Computed values

Task: estimate the PBE0-D3(BJ) result for the gas-phase reaction La(OMe)3 + H2O → La(OH)(OMe)2 + MeOH (remark: not checked against measurements; the saddle lies below the separated products; the reactants first form a complex; the barrier from the reactants' complex may be much higher).
Answer: activation enthalpy at 298 K (one step, from separated reactants) -63.9 kJ/mol and activation entropy at 298 K and 1 bar (one step, from separated reactants) -152 J/(mol K)

Q: What does r²SCAN-D4//ωB97X-D3(BJ) give for the gas-phase oxidative addition Ru(C2H5)Cp(CO) + SiH4 → RuH(C2H5)(SiH3)Cp(CO) (remark: the same calculation in ωB97M-V missed its lab check on activation energies; part of the path wasn't followed, so the barrier may be higher)?
A: The activation enthalpy at 298 K (from separated reactants, singlet path) is 46.4 kJ/mol.